First-principles data

DFT (r2SCAN) predicts that SnWO4 [P21/c] (at 300 K) has a 50% thermal conductivity accumulation frequency of 36 cm⁻¹ and a 90% thermal conductivity accumulation frequency of 263 cm⁻¹.
DFT (r2SCAN) predicts that Ca3W2N6 [I4/mmm] has a volume of 14 Å³ per atom.
r2SCAN + SOC predicts that electrons in Ge1 Mg1 P2 [P-4m2] (remark: The undoped crystal's own electrons and holes change the coefficient by 10 μV/K or more up to 10¹⁸ per cm³ at 600 K and up to 10¹⁹ at 900 K, and the second set's often at heavier doping and lower temperature too. Those values hang on the gap, and on giving electrons and holes the same relaxation time. r2SCAN usually makes a gap too narrow. HSE06 gives these bands a gap of 1.01 eV) has a Seebeck coefficient S at T = 900 K and doping concentration 1e+18 cm⁻³ of -183 uV/K, a Seebeck coefficient S at T = 900 K and doping concentration 1e+19 cm⁻³ of -279 uV/K, a Seebeck coefficient S at T = 900 K and doping concentration 1e+20 cm⁻³ of -172 uV/K and a Seebeck coefficient S at T = 900 K and doping concentration 1e+21 cm⁻³ of -92 uV/K.
DFT (r2SCAN) predicts that PrP3O9 [C2221] has a Raman shift of the strongest line of 1201 cm⁻¹, a % of total integrated Raman intensity in the dominant peak of 18, an absolute Raman scattering efficiency of the strongest line of 39 ×10⁻⁹ per cm per sr, a Raman scattering efficiency dS/dΩ summed over all modes of 210 ×10⁻⁹ per cm per sr and an average electronic contribution to the dielectric constant of 2.65.
r2SCAN + SOC gives electrons in Ca2Ge3O8 [C2/m] a maximum power factor per unit relaxation time (PF/τ) at room temperature of 2.7 ×10¹⁰ W/(m K² s), a maximum power factor per unit relaxation time (PF/τ) at 600 K of 7.4 ×10¹⁰ W/(m K² s) and a maximum power factor per unit relaxation time (PF/τ) at 900 K of 13 ×10¹⁰ W/(m K² s).
DFT (r2SCAN) predicts that Cu2 Ge1 Hg1 S3 Se1 [Cm] (remark: without LO-TO splitting) has a highest Γ-point phonon frequency of 362 cm⁻¹.
HSE06 + SOC gives electrons in Ba2 S4 Sn1 Sr1 [Imma] a maximum power factor per unit relaxation time (PF/τ) at room temperature of 9.7 ×10¹⁰ W/(m K² s), a maximum power factor per unit relaxation time (PF/τ) at 600 K of 29 ×10¹⁰ W/(m K² s) and a maximum power factor per unit relaxation time (PF/τ) at 900 K of 51 ×10¹⁰ W/(m K² s).
DFT (r2SCAN) gives Ir1 La2 Na1 O6 [P2_1/c] a r.m.s. amplitude of vibration of sodium parallel to the a axis at 298 K of 0.093 angstrom, an rms displacement u_rms of Na along [010] at T = 298 K of 0.088 angstrom, a root-mean-square displacement of sodium along the c axis at 298 K of 0.084 angstrom, a r.m.s. amplitude of vibration of lanthanum parallel to the a axis at 298 K of 0.086 angstrom, an rms displacement u_rms of La along [010] at T = 298 K of 0.078 angstrom and a root-mean-square displacement of lanthanum along the c axis at 298 K of 0.083 angstrom.